Computed values

LaSiO3F (space group P-62c), electrons by r2SCAN + SOC (remark: The electrons are so heavy that they may hop rather than move in bands, which the calculation assumes) -> Seebeck coefficient at 900 K (doping 1e+18 per cm³) -935 μV/K, Seebeck coefficient at 900 K (doping 1e+19 per cm³) -737 μV/K, Seebeck coefficient at 900 K (doping 1e+20 per cm³) -538 μV/K, Seebeck coefficient at 900 K (doping 1e+21 per cm³) -339 μV/K
C₃H₈CaNO₇P (space group P2₁, monoclinic), hole transport by HSE06 + SOC (remark: The holes are so heavy that they may hop rather than move in bands, which the calculation assumes) -> Seebeck coefficient at 900 K (doping 1e+18 per cm³) 812 μV/K, Seebeck coefficient at 900 K (doping 1e+19 per cm³) 614 μV/K, Seebeck coefficient at 900 K (doping 1e+20 per cm³) 415 μV/K, Seebeck coefficient at 900 K (doping 1e+21 per cm³) 214 μV/K
LaAl(BO₃)₂ (space group R3̄, rhombohedral), hole transport by HSE06 + SOC -> Seebeck coefficient at 900 K (doping 1e+18 per cm³) 881 μV/K, Seebeck coefficient at 900 K (doping 1e+19 per cm³) 683 μV/K, Seebeck coefficient at 900 K (doping 1e+20 per cm³) 484 μV/K, Seebeck coefficient at 900 K (doping 1e+21 per cm³) 286 μV/K
Ba₆Te₂Se₃S (space group C2/m, monoclinic), electrons as charge carriers by r2SCAN + SOC -> Seebeck coefficient at 900 K (doping 1e+18 per cm³) -638 μV/K, Seebeck coefficient at 900 K (doping 1e+19 per cm³) -440 μV/K, Seebeck coefficient at 900 K (doping 1e+20 per cm³) -246 μV/K, Seebeck coefficient at 900 K (doping 1e+21 per cm³) -85 μV/K
SiO₂ (space group Cc, monoclinic), hole transport by r2SCAN + SOC -> Seebeck coefficient at 900 K (doping 1e+18 per cm³) 828 μV/K, Seebeck coefficient at 900 K (doping 1e+19 per cm³) 630 μV/K, Seebeck coefficient at 900 K (doping 1e+20 per cm³) 431 μV/K, Seebeck coefficient at 900 K (doping 1e+21 per cm³) 232 μV/K
Mg₂BN₂Br (space group C2/c, monoclinic), hole transport by HSE06 + SOC -> Seebeck coefficient at 900 K (doping 1e+18 per cm³) 782 μV/K, Seebeck coefficient at 900 K (doping 1e+19 per cm³) 584 μV/K, Seebeck coefficient at 900 K (doping 1e+20 per cm³) 386 μV/K, Seebeck coefficient at 900 K (doping 1e+21 per cm³) 192 μV/K
thorium tantalum oxide ThTa₂O₇ (space group C2/m, monoclinic), electrons as charge carriers by HSE06 + SOC -> Seebeck coefficient at 900 K (doping 1e+18 per cm³) -664 μV/K, Seebeck coefficient at 900 K (doping 1e+19 per cm³) -466 μV/K, Seebeck coefficient at 900 K (doping 1e+20 per cm³) -268 μV/K, Seebeck coefficient at 900 K (doping 1e+21 per cm³) -86 μV/K
HgGeSe (space group C2/m, monoclinic), hole transport by HSE06 + SOC -> Seebeck coefficient at 900 K (doping 1e+18 per cm³) -37 μV/K, Seebeck coefficient at 900 K (doping 1e+19 per cm³) -37 μV/K, Seebeck coefficient at 900 K (doping 1e+20 per cm³) -32 μV/K, Seebeck coefficient at 900 K (doping 1e+21 per cm³) 20 μV/K
bismuth scandium selenide BiScSe₃ (space group P2₁/m, monoclinic), electrons as charge carriers by HSE06 + SOC -> Seebeck coefficient at 900 K (doping 1e+18 per cm³) -401 μV/K, Seebeck coefficient at 900 K (doping 1e+19 per cm³) -385 μV/K, Seebeck coefficient at 900 K (doping 1e+20 per cm³) -201 μV/K, Seebeck coefficient at 900 K (doping 1e+21 per cm³) -54 μV/K
ordered MgSn₀.₅Si₀.₅P₂ (space group I4̄, tetragonal), electrons as charge carriers by r2SCAN + SOC -> Seebeck coefficient at 900 K (doping 1e+18 per cm³) -664 μV/K, Seebeck coefficient at 900 K (doping 1e+19 per cm³) -466 μV/K, Seebeck coefficient at 900 K (doping 1e+20 per cm³) -274 μV/K, Seebeck coefficient at 900 K (doping 1e+21 per cm³) -124 μV/K
SrSnTe2 (space group P4/mmm), holes by HSE06 + SOC -> Seebeck coefficient at 900 K (doping 1e+18 per cm³) 295 μV/K, Seebeck coefficient at 900 K (doping 1e+19 per cm³) 325 μV/K, Seebeck coefficient at 900 K (doping 1e+20 per cm³) 200 μV/K, Seebeck coefficient at 900 K (doping 1e+21 per cm³) 96 μV/K
barium zirconium sulfide Ba₆ZrS₈ (space group Fm3̄m, cubic), electrons as charge carriers by r2SCAN + SOC -> Seebeck coefficient at 900 K (doping 1e+18 per cm³) -692 μV/K, Seebeck coefficient at 900 K (doping 1e+19 per cm³) -494 μV/K, Seebeck coefficient at 900 K (doping 1e+20 per cm³) -298 μV/K, Seebeck coefficient at 900 K (doping 1e+21 per cm³) -119 μV/K